{"compound": "amorphous In-Ga oxide (In:Ga = 1:5)", "system": "O atom (bonded to 1 In and 2 Ga; 3.73 Å from the defect) at an O vacancy holding two H (charge +2; as one H on metal and a hydroxyl; the missing O was bonded to 3 Ga; nearest metals Ga at 1.8 Å, Ga at 2.1 Å, Ga at 2.1 Å, Ga at 3.1 Å and Ga at 3.6 Å)", "method": "LAK on r2SCAN geometries", "remark": "such values missed their lab check; a learned potential made the glass", "quadrupole coupling C_Q of ¹⁷O [MHz]": 5.62}
{"compound": "a-InZnO (In:Zn = 1:3)", "system": "O atom (bonded to 2 In and 1 Zn; 3.57 Å from the defect) at an O vacancy (charge 0; the missing O was bonded to 3 In and 1 Zn; nearest metals In at 1.8 Å, In at 2.0 Å, Zn at 2.5 Å, In at 2.7 Å and In at 3.5 Å)", "method": "r2SCAN", "remark": "such values missed their lab check; a learned potential made the glass; it may ionize in a larger cell", "quadrupole coupling C_Q of ¹⁷O [MHz]": 4.89, "field-gradient asymmetry η": 0.18}
{"compound": "non-crystalline In–Ga–Zn oxide with [In]:[Ga]:[Zn] = 1:3:6", "system": "O atom (bonded to 2 Ga and 2 Zn; 3.73 Å from the defect) at an O vacancy with one H 3.7 Å away (charge -1; as H on metal; the missing O was bonded to 1 Ga and 3 Zn; the metals nearest to the vacant site are Ga at 1.3 Å, Ga at 1.7 Å, Zn at 2.3 Å, Zn at 3.3 Å and Zn at 3.4 Å)", "method": "r2SCAN", "remark": "such values missed their lab check; a learned potential made the glass; metals trap two of the electrons, and in HSE06 such forms are almost never as stable as charge +1", "quadrupole coupling C_Q of ¹⁷O [MHz]": 3.07, "field-gradient asymmetry η": 0.51}
{"compound": "a-GaZnO (Ga:Zn = 2:1)", "system": "O atom (bonded to 3 Ga; 2.37 Å from the defect) at interstitial H (charge -1; as H on metal; nearest metals Ga at 1.5 Å, Ga at 2.5 Å, Ga at 2.8 Å, Ga at 3.0 Å and Ga at 3.1 Å)", "method": "LAK on r2SCAN geometries", "remark": "such values missed their lab check; a learned potential made the glass; usually not the lowest form at this charge", "quadrupole coupling C_Q of ¹⁷O [MHz]": 5.27}
{"compound": "non-crystalline In–Ga–Zn oxide with [In]:[Ga]:[Zn] = 3:2:1", "system": "O atom (bonded to 3 In and 1 Zn at 1.92 to 2.44 Å), quenched structure 4, no defects", "method": "LAK on r2SCAN geometries", "remark": "such values missed their lab check; a learned potential made the glass", "quadrupole coupling C_Q of ¹⁷O [MHz]": -2.47}
{"compound": "a-GaZnO (Ga:Zn = 5:1)", "system": "O atom (bonded to 3 Ga; 2.51 Å from the defect) at interstitial H (charge -1; as a hydroxyl; nearest metals Ga at 2.5 Å, Zn at 2.6 Å, Ga at 2.7 Å, Zn at 2.8 Å and Ga at 3.0 Å)", "method": "r2SCAN", "remark": "such values missed their lab check; a learned potential made the glass; metals trap two of the electrons", "quadrupole coupling C_Q of ¹⁷O [MHz]": 6.28, "field-gradient asymmetry η": 0.36}
{"compound": "a-GaZnO (Ga:Zn = 1:5)", "system": "O atom (bonded to 1 Ga and 2 Zn; 2.96 Å from the defect) at interstitial H (charge +1; as a hydroxyl; nearest metals Zn at 2.3 Å, Zn at 2.4 Å, Zn at 2.4 Å, Ga at 2.6 Å and Zn at 3.1 Å)", "method": "r2SCAN", "remark": "such values missed their lab check; a learned potential made the glass; includes a lasting rearrangement of the glass", "quadrupole coupling C_Q of ¹⁷O [MHz]": 4.61, "field-gradient asymmetry η": 0.15}
{"compound": "non-crystalline In–Ga–Zn oxide with [In]:[Ga]:[Zn] = 5:1:6", "system": "O atom (bonded to 3 In and 1 Zn; 2.64 Å from the defect) at interstitial H (charge +1; as a hydroxyl; nearest metals Zn at 2.4 Å, Ga at 2.6 Å, Zn at 2.6 Å, Zn at 2.7 Å and In at 2.8 Å)", "method": "r2SCAN", "remark": "such values missed their lab check; a learned potential made the glass", "quadrupole coupling C_Q of ¹⁷O [MHz]": 4.06, "field-gradient asymmetry η": 0.55}
{"compound": "non-crystalline In–Ga–Zn oxide with [In]:[Ga]:[Zn] = 1:4:1", "system": "O atom (bonded to 3 Ga; 3.12 Å from the defect) at an O vacancy (charge +2; the missing O was bonded to 1 In, 1 Ga and 1 Zn; nearest metals Zn at 2.2 Å, In at 2.4 Å, Ga at 2.7 Å, Ga at 3.2 Å and Ga at 3.8 Å)", "method": "HSE06 on r2SCAN geometries", "remark": "such values missed their lab check; a learned potential made the glass", "quadrupole coupling C_Q of ¹⁷O [MHz]": 5.50}
{"compound": "am-Ga2O3", "system": "O atom (bonded to 4 Ga; 3.35 Å from the defect) at interstitial H (charge -1; as a hydroxyl; nearest metals Ga at 2.5 Å, Ga at 2.6 Å, Ga at 2.9 Å, Ga at 3.2 Å and Ga at 3.2 Å)", "method": "HSE06 on r2SCAN geometries", "remark": "such values missed their lab check; a learned potential made the glass; it may ionize in a larger cell; metals trap two of the electrons; the sign means little, as η is near 1", "quadrupole coupling C_Q of ¹⁷O [MHz]": -2.32}
{"compound": "a-InZnO (In:Zn = 1:2)", "system": "O atom (bonded to 1 In and 3 Zn; 3.14 Å from the defect) at an O vacancy (charge 0; the missing O was bonded to 3 Zn; nearest metals Zn at 1.5 Å, Zn at 1.7 Å, Zn at 1.7 Å, Zn at 2.9 Å and Zn at 3.2 Å)", "method": "LAK on r2SCAN geometries", "remark": "such values missed their lab check; a learned potential made the glass", "quadrupole coupling C_Q of ¹⁷O [MHz]": 0.97}
{"compound": "amorphous InGaZnO4 of low density (5.53 g/cm³)", "system": "O atom (bonded to 1 In, 1 Ga and 1 Zn; 3.34 Å from the defect) at an O vacancy with one H 2.5 Å away (charge -1; as H on metal; the missing O was bonded to 4 In; the metals nearest to the vacant site are In at 1.9 Å, In at 2.0 Å, In at 2.5 Å, In at 2.7 Å and Ga at 3.6 Å)", "method": "LAK on r2SCAN geometries", "remark": "such values missed their lab check; a learned potential made the glass; metals trap two of the electrons, and in HSE06 such forms are almost never as stable as charge +1; includes a lasting rearrangement of the glass", "quadrupole coupling C_Q of ¹⁷O [MHz]": 5.22}
{"compound": "a-InZnO (In:Zn = 5:1)", "system": "O atom (bonded to 4 In at 2.10 to 2.55 Å), quenched structure 3, no defects", "method": "LAK on r2SCAN geometries", "remark": "such values missed their lab check; a learned potential made the glass", "quadrupole coupling C_Q of ¹⁷O [MHz]": 2.76}
{"compound": "non-crystalline In–Ga–Zn oxide with [In]:[Ga]:[Zn] = 4:1:1", "system": "O atom (bonded to 3 In and 1 Ga; 2.53 Å from the defect) at an O vacancy holding one H (charge +1; as H on metal; the missing O was bonded to 2 In, 1 Ga and 1 Zn; nearest metals Ga at 1.6 Å, Zn at 2.1 Å, In at 2.4 Å, In at 2.5 Å and Ga at 3.2 Å)", "method": "LAK on r2SCAN geometries", "remark": "such values missed their lab check; a learned potential made the glass", "quadrupole coupling C_Q of ¹⁷O [MHz]": 2.07}
{"compound": "amorphous In-Ga oxide (In:Ga = 2:1)", "system": "O atom (bonded to 2 In and 1 Ga; 3.87 Å from the defect) (the lower in coupling of 2 such) at interstitial H (charge +1; as a hydroxyl; nearest metals In at 2.5 Å, In at 2.6 Å, In at 2.7 Å, In at 2.7 Å and Ga at 3.2 Å)", "method": "r2SCAN", "remark": "such values missed their lab check; a learned potential made the glass; the sign means little, as η is near 1", "quadrupole coupling C_Q of ¹⁷O [MHz]": 4.34, "field-gradient asymmetry η": 0.99}
{"compound": "non-crystalline In–Ga–Zn oxide with [In]:[Ga]:[Zn] = 2:1:2", "system": "O atom (bonded to 2 In and 1 Zn at 1.95 to 2.07 Å), quenched structure 7, no defects", "method": "r2SCAN with semicore states", "remark": "such values missed their lab check; a learned potential made the glass; the sign means little, as η is near 1", "quadrupole coupling C_Q of ¹⁷O [MHz]": 5.04}
{"compound": "non-crystalline In–Ga–Zn oxide with [In]:[Ga]:[Zn] = 2:1:3", "system": "O atom (neighbours In at 2.06 Å (which has 6 O), In at 2.09 Å (6 O), In at 2.16 Å (6 O); 3.84 Å from the defect) at an O vacancy holding one H (charge -1; as H on metal; the missing O was bonded to 1 In and 3 Zn; nearest metals In at 1.6 Å, Zn at 2.0 Å, Zn at 2.0 Å, Zn at 2.2 Å and Zn at 3.1 Å)", "method": "r2SCAN", "remark": "such values missed their lab check; a learned potential made the glass; it may ionize in a larger cell; metals trap two of the electrons, and in HSE06 such forms are almost never as stable as charge +1", "quadrupole coupling C_Q of ¹⁷O [MHz]": 3.96, "field-gradient asymmetry η": 0.84}
{"compound": "a-GaZnO (Ga:Zn = 1:1)", "system": "O atom (bonded to 2 Ga and 2 Zn; 3.10 Å from the defect) at an O vacancy holding two H (charge +2; as one H on metal and a hydroxyl; the missing O was bonded to 2 Ga and 1 Zn; nearest metals Ga at 1.7 Å, Ga at 1.9 Å, Zn at 2.3 Å, Zn at 2.7 Å and Ga at 3.4 Å)", "method": "LAK on r2SCAN geometries", "remark": "such values missed their lab check; a learned potential made the glass; the sign means little, as η is near 1", "quadrupole coupling C_Q of ¹⁷O [MHz]": -2.68}
{"compound": "non-crystalline In–Ga–Zn oxide with [In]:[Ga]:[Zn] = 2:3:1", "system": "O atom (neighbours Ga at 1.89 Å (which has 5 O), In at 2.12 Å (5 O), In at 2.34 Å (6 O), In at 2.42 Å (4 O); 2.52 Å from the defect) at an O vacancy (charge 0; the missing O was bonded to 2 In, 1 Ga and 1 Zn; nearest metals In at 1.9 Å, Ga at 2.2 Å, Zn at 2.4 Å, In at 2.8 Å and Ga at 3.5 Å)", "method": "r2SCAN", "remark": "such values missed their lab check; a learned potential made the glass; the sign means little, as η is near 1", "quadrupole coupling C_Q of ¹⁷O [MHz]": 2.73, "field-gradient asymmetry η": 0.98}
{"compound": "a-GaZnO (Ga:Zn = 1:2)", "system": "O atom (neighbours Ga at 1.82 Å (which has 4 O), Zn at 1.93 Å (4 O), Zn at 1.95 Å (4 O); 3.23 Å from the defect) at an O vacancy holding one H (charge -1; as H on metal; the missing O was bonded to 1 Ga and 2 Zn; nearest metals Zn at 1.4 Å, Ga at 1.6 Å, Zn at 2.3 Å, Zn at 3.2 Å and Zn at 3.3 Å)", "method": "r2SCAN", "remark": "such values missed their lab check; a learned potential made the glass; metals trap two of the electrons, and in HSE06 such forms are almost never as stable as charge +1", "quadrupole coupling C_Q of ¹⁷O [MHz]": 5.65, "field-gradient asymmetry η": 0.80}
{"compound": "a-InZnO (In:Zn = 2:1)", "system": "O atom (bonded to 4 In; 3.98 Å from the defect) at two interstitial H from a split H2 (charge 0; as one H on metal and a hydroxyl; the metals nearest to either H are Zn at 1.8 Å, In at 2.0 Å, Zn at 2.5 Å, In at 2.6 Å and In at 2.6 Å)", "method": "HSE06 on r2SCAN geometries", "remark": "such values missed their lab check; a learned potential made the glass", "quadrupole coupling C_Q of ¹⁷O [MHz]": -2.25}
{"compound": "a-InGaO (In:Ga = 3:1)", "system": "O atom (bonded to 2 Ga at 1.81 to 1.85 Å), quenched structure 6, no defects", "method": "r2SCAN with semicore states", "remark": "such values missed their lab check; a learned potential made the glass", "quadrupole coupling C_Q of ¹⁷O [MHz]": -4.09}
{"compound": "non-crystalline In–Ga–Zn oxide with [In]:[Ga]:[Zn] = 10:1:1", "system": "O atom (bonded to 4 In at 2.03 to 2.48 Å), quenched structure 6, no defects", "method": "r2SCAN with semicore states", "remark": "such values missed their lab check; a learned potential made the glass", "quadrupole coupling C_Q of ¹⁷O [MHz]": 2.17}
{"compound": "amorphous In-Ga-Zn oxide (In:Ga:Zn = 3:1:1)", "system": "O atom (bonded to 2 In and 1 Zn; 3.11 Å from the defect) at an O vacancy holding one H (charge -1; as H on metal; the missing O was bonded to 2 In and 1 Ga; nearest metals In at 2.0 Å, Ga at 2.2 Å, In at 2.3 Å, In at 3.4 Å and Ga at 3.6 Å)", "method": "HSE06 on r2SCAN geometries", "remark": "such values missed their lab check; a learned potential made the glass; metals trap two of the electrons, and in HSE06 such forms are almost never as stable as charge +1", "quadrupole coupling C_Q of ¹⁷O [MHz]": 4.71}
{"compound": "non-crystalline In–Ga–Zn oxide with [In]:[Ga]:[Zn] = 1:1:4", "system": "O atom (bonded to 2 In and 2 Zn; 2.97 Å from the defect) at an O vacancy holding two H (charge +2; as one H on metal and a hydroxyl; the missing O was bonded to 1 In, 1 Ga and 2 Zn; nearest metals Ga at 1.9 Å, Zn at 2.0 Å, In at 2.6 Å, Ga at 3.3 Å and Zn at 3.5 Å)", "method": "r2SCAN", "remark": "such values missed their lab check; a learned potential made the glass; the structure isn't a minimum in HSE06", "quadrupole coupling C_Q of ¹⁷O [MHz]": 1.94, "field-gradient asymmetry η": 0.88}
{"compound": "a-InGaO (In:Ga = 1:2)", "system": "O atom (bonded to 1 In and 2 Ga; 2.58 Å from the defect) at an O vacancy (charge +2; the missing O was bonded to 2 Ga; nearest metals Ga at 2.2 Å, Ga at 2.7 Å, Ga at 2.9 Å, In at 3.4 Å and In at 3.5 Å)", "method": "HSE06 on r2SCAN geometries", "remark": "such values missed their lab check; a learned potential made the glass", "quadrupole coupling C_Q of ¹⁷O [MHz]": 5.60}
{"compound": "am-In2O3", "system": "O atom (bonded to 4 In; to 3 In without the defect; 2.87 Å from the defect) at an O vacancy holding one H (charge -1; as H on metal; the missing O was bonded to 4 In; nearest metals In at 1.9 Å, In at 2.2 Å, In at 2.4 Å, In at 2.4 Å and In at 3.4 Å)", "method": "r2SCAN", "remark": "such values missed their lab check; a learned potential made the glass; it may ionize in a larger cell; metals trap two of the electrons, and in HSE06 such forms are almost never as stable as charge +1; includes a lasting rearrangement of the glass", "quadrupole coupling C_Q of ¹⁷O [MHz]": 4.67, "field-gradient asymmetry η": 0.50}
{"compound": "non-crystalline In–Ga–Zn oxide with [In]:[Ga]:[Zn] = 1:1:2", "system": "O atom (neighbours Ga at 1.86 Å (which has 4 O), Zn at 1.91 Å (4 O), In at 2.03 Å (5 O); 2.88 Å from the defect) at an O vacancy holding one H (charge -1; as H on metal; the missing O was bonded to 1 In, 1 Ga and 2 Zn; nearest metals In at 1.6 Å, Ga at 1.6 Å, Zn at 2.5 Å, Ga at 2.9 Å and Zn at 2.9 Å)", "method": "r2SCAN", "remark": "such values missed their lab check; a learned potential made the glass; metals trap two of the electrons, and in HSE06 such forms are almost never as stable as charge +1", "quadrupole coupling C_Q of ¹⁷O [MHz]": 5.34, "field-gradient asymmetry η": 0.14}
{"compound": "amorphous In-Ga-Zn oxide (In:Ga:Zn = 1:2:1)", "system": "O atom (bonded to 1 In and 2 Ga; 3.21 Å from the defect) at interstitial H (charge +1; as a hydroxyl; nearest metals Ga at 2.3 Å, Ga at 2.6 Å, In at 2.7 Å, Ga at 2.8 Å and In at 3.0 Å)", "method": "HSE06 on r2SCAN geometries", "remark": "such values missed their lab check; a learned potential made the glass", "quadrupole coupling C_Q of ¹⁷O [MHz]": 4.22}